crystal & space group & system & theory & formation energy E_f [eV] \\
\hline
YTlO₃ & Ibca & neutral oxygen monovacancy (V_{O}), O-rich regime & DFT-HSE06 & 2.66 \\
CuBa₁₀B₅N₁₂ & Imma & neutral barium monovacancy (V_{Ba}), Ba-rich regime & r²SCAN+rVV10 & 1.77 \\
ordered Cd₀.₈Zn₀.₂Se & R3m & neutral cadmium monovacancy (V_{Cd}), Cd-rich regime & r²SCAN+rVV10 & 3.50 \\
Pd₁₇Sr₇ & P4̄3m & neutral palladium monovacancy (V_{Pd}), Pd-rich regime & DFT-r2SCAN & -0.10 \\
FeGa₇BAs₉O₃₆ & C2 & neutral oxygen monovacancy (V_{O}), O-rich regime & DFT-r2SCAN & 2.23 \\
BiCaN & Pbcm & neutral nitrogen monovacancy (V_{N}), N-rich regime & r²SCAN+rVV10 & 0.77 \\
HgCd4ZnTe2Se4 & C2 & neutral Cd vacancy, Cd-rich & r²SCAN+rVV10 & 2.94 \\
RuCo & Pmma & neutral cobalt monovacancy (V_{Co}), Co-rich regime & DFT-r2SCAN & 1.76 \\